Simulation summary

| formula | case | method | Bader charge of the reacting Hf atom at the transition state [e] | Bader charge of the reacting O atom at the transition state [e] | Bader charge of the reacting C atom at the transition state [e] | Bader charge of the reacting F atom at the transition state [e] |
|---|---|---|---|---|---|---|
| bare monoclinic HfO2(-111) | etch step CH2F2(g) → CH2F (on 1 Hf and 1 O) + F (on 1 Hf) (CH2F2 breaking its C-F bond), 1.31 nm² cell | r2SCAN+rVV10 | 2.75 | -1.23 | 0.89 | -0.69 |